1. calcium platinum bismuth oxide (Ca4PtBiO) (I4mm), S on the O site (S_O), 1/5 substitution: r2SCAN+D3(BJ) DOS within ~0.4 eV of EF 0.310 states/eV per atom
2. dihafnium silicide (Hf2Si) (I4/mcm), Zn on the Si site (Zn_Si), 1/8 substitution: DFT-HSE06 DOS within ~0.4 eV of EF 0.419 states/eV per atom
3. L12 Pt3In (Pm-3m), Y substituting for In, 1 in 8: DFT-PBEsol DOS within ~0.4 eV of EF 0.676 states/eV per atom
4. Ca-Au-Zn-In compound Ca3Au4Zn2In2 (P-3m1), neutral antisite In on the Zn sublattice (In_Zn), calculated in a cell of 33 atoms: DFT-PBEsol DOS within ~0.4 eV of EF 0.473 states/eV per atom
5. La-Pd compound La3Pd (Cmcm), neutral antisite Pd on the La sublattice (Pd_La) (15-fold site), calculated in a cell of 24 atoms: DFT-r2SCAN DOS within ~0.4 eV of EF 1.255 states/eV per atom
6. WTa2Se4Te2 (P3m1), P on the Te site (P_Te) (site 1 of 2), 1/8 substitution: DFT-HSE06 (remark: doubtful: the cells may differ in a second way, such as a distortion that only some of them made, so their differences needn't come from the stated change) DOS within ~0.4 eV of EF 0.368 states/eV per atom
7. Ni2AuIn2 (P4/mbm), Zn substituting for In, 1 in 12: r2SCAN+rVV10 DOS within ~0.4 eV of EF 0.501 states/eV per atom
8. Ca-Nb-Rh compound CaNbRh (P4/nmm), Ba on the Ca site (Ba_Ca), 1/8 substitution: SOGGA DOS within ~0.4 eV of EF 0.737 states/eV per atom
9. SbAsTe3 (C2/m), Pb substituting for Sb, 1 in 6: rVV10 DOS within ~0.4 eV of EF 0.341 states/eV per atom
10. Pd-Al compound PdAl3 (P21/m), Zn on the Al site (Zn_Al) (3-fold site), 1/36 substitution: WC DOS within ~0.4 eV of EF 0.261 states/eV per atom
11. Al4Ga4N7As (Cm), Hg on the Al site (Hg_Al) (site 3 of 4), 12.5% Hg-doped: DFT-r2SCAN DOS within ~0.4 eV of EF 0.027 states/eV per atom
12. Ta-Nb-Mo-W compound Ta8Nb2MoW (I4/mmm): vdW-DF DOS within ~0.4 eV of EF 1.160 states/eV per atom
13. Pd5Ni3 (P4/mmm): DFT-r2SCAN DOS within ~0.4 eV of EF 1.044 states/eV per atom, near-EF spin polarization -70.98 %, largest local magnetic moment (spin contribution) 1.075 μ_B
14. Ta2Si (I4/mcm), Pb substituting for Si, 1 in 8: DFT-PBEsol DOS within ~0.4 eV of EF 0.609 states/eV per atom
15. yttrium ruthenium gallium germanide (Y3RuGa3Ge2) (P31m), neutral antisite Ge on the Ga sublattice (Ge_Ga), calculated in a cell of 27 atoms: DFT-PBEsol DOS within ~0.4 eV of EF 0.344 states/eV per atom
16. Ru-Sn compound Ru5Sn7 (I4mm): DFT-PBEsol DOS within ~0.4 eV of EF 0.704 states/eV per atom
17. Ba-Cd compound BaCd2 (Imma), La on the Ba site (La_Ba), 1/8 substitution: vdW-DF-cx DOS within ~0.4 eV of EF 0.789 states/eV per atom
18. lanthanum rhodium zinc silicide (La2Rh3ZnSi4) (P-4m2), Au on the Rh site (Au_Rh) (5-fold site), 1/12 substitution: optB88-vdW DOS within ~0.4 eV of EF 0.574 states/eV per atom
19. A15 PdV3, Ga on the vanadium site (Ga_V), 1/24 substitution: DFT-r2SCAN DOS within ~0.4 eV of EF 1.145 states/eV per atom
20. C15 NbCr2 (Fd-3m): HISS DOS within ~0.4 eV of EF 0.582 states/eV per atom
21. La-Pt-Cu compound La2PtCu3 (Fmmm), Au on the Pt site (Au_Pt), 1/6 substitution: SG4 DOS within ~0.4 eV of EF 0.636 states/eV per atom
22. barium gold gallium antimonide (Ba2Au4Ga3Sb) (C222), Ca on the Ba site (Ca_Ba), 1/6 substitution: DFT-PBEsol DOS within ~0.4 eV of EF 0.476 states/eV per atom
23. Hf-Co-In compound HfCoIn5 (P4/mmm), neutral antisite Co on the In sublattice (Co_In) (12-fold site), calculated in a cell of 28 atoms: N12 DOS within ~0.4 eV of EF 0.497 states/eV per atom, near-EF spin polarization -5.96 %, net spin magnetization integrated over the cell 0.536 μ_B, largest local magnetic moment (spin contribution) 0.747 μ_B
24. hafnium molybdenum oxide (HfMoO4) (Cmmm), neutral Hf vacancy (V_Hf), calculated in a cell of 24 atoms: DFT-r2SCAN (remark: doubtful: the average over energy may be far from the value at the Fermi level itself, and can even change the other way) DOS within ~0.4 eV of EF 0.137 states/eV per atom